[DFT-PBEsol] TaN [P-6m2], randomly placed Cl atoms on N sites, 2.9 per 100 lattice sites, or 6% of the N sites: typical nearest-neighbor distance d(Cl–Cl) = 4.76 angstrom, typical interatomic distance from chlorine to the closest nitrogen atom = 2.90 angstrom, typical interatomic distance from chlorine to the closest tantalum atom = 2.33 angstrom, typical nearest-neighbor distance d(N–N) = 2.88 angstrom, typical interatomic distance from nitrogen to the closest tantalum atom = 2.18 angstrom, typical nearest-neighbor distance d(Ta–Ta) = 2.85 angstrom
[DFT-PBEsol] ZrN [Fm-3m], randomly placed Cl atoms on N sites, 2.9 per 100 lattice sites, or 6% of the N sites: typical nearest-neighbor distance d(Cl–Cl) = 4.95 angstrom, typical interatomic distance from chlorine to the closest nitrogen atom = 3.19 angstrom, typical interatomic distance from chlorine to the closest zirconium atom = 2.51 angstrom, typical nearest-neighbor distance d(N–N) = 3.19 angstrom, typical interatomic distance from nitrogen to the closest zirconium atom = 2.28 angstrom, typical nearest-neighbor distance d(Zr–Zr) = 3.10 angstrom